DFT results

Q: What does HSE06 hybrid DFT give for the (010) surface plane of olivine-type Na2ZnCl4 (terminated by half a layer of Na, with Cl beneath, from the bulk band edges)?
A: The electron affinity is 1.82 eV.

Q: What does r2SCAN meta-GGA give for the (010) surface of NaHSO4·H2O [Cc] (ending in O (out of HO) over H (out of HO) and H, from the bulk band edges)?
A: The electron affinity is 1.59 eV.